DFT results

A15 V₃Pb | MS2 | density of states within about 0.2 eV of the Fermi level: 1.251 states/eV per atom
CdO [Fm-3m], P = 4 GPa | DFT (PBEsol) | density of states within about 0.2 eV of the Fermi level: 0.042 states/eV per atom